Simulation summary

crystal & case & method & remark & result \\
\hline
tetragonal SrTiO$_{3}$(001) (SrO termination), clean at the outset, carrying 9.9 adsorbed HCl per nm² & surface area of 1.21 nm² per cell & r2SCAN+rVV10 & a rebuilt layer, which a real surface needn't reach & avg. Bader partial charge, added H on 1 O 0.58 e; average H–O bond length of added H bonded to 1 O 0.970 Å \\
Nb(110) surface carrying 19.6 adsorbed fluorine atoms per nm², with no termination before adsorption & surface area of 0.92 nm² per cell & r2SCAN+rVV10 & a rebuilt layer, which a real surface needn't reach & avg. Bader partial charge, added F on 3 Nb -0.74 e; average F–Nb bond length of added F bonded to 3 Nb 2.212 Å \\